Simulation summary

We ran rev-vdW-DF2 on a vacancy of Sb beside a vacancy of Sb in free-standing monolayer antimonene (buckled honeycomb) and found that its preferred charge state when the Fermi level lies at the middle of the band gap is 0.00 e.